Computed values

| Crystal | Symmetry | Case | Functional | Vacuum work function [eV] |
|---|---|---|---|---|
| BiHg$_{8}$ | P-1 | (2-12)-oriented surface | r2SCAN+rVV10 | 4.2 |